HSE06 predicts that an Ir_{Al} center in Al7ScN8 in Cm (an ordered alloy, on the 2a site with 4 N neighbours at a mean 1.91 Å) has an emission linewidth at 300 K for electron capture by the +1 charge state of 0.60 eV.